[rev-vdW-DF2] WOI₂ on Si-terminated tetragonal WSi₂(112) (remark: the surface itself rearranges; some starts fell apart, so it may be short-lived): W-O bond length within the adsorbate = 2.19 Å
[rev-vdW-DF2] WO((CH3)3CN) adsorbed on W(110): W-O bond length within the adsorbate = 1.93 Å